DFT results

Task: estimate the GFN1-xTB (tight binding) result for zinc-blende InP in F-43m (+1.5% uniaxial strain along [001]).
Answer: E<sub>strained</sub> − E<sub>unstrained</sub> 0.900 meV atom⁻¹ and tension-positive uniaxial stress 0.738 GPa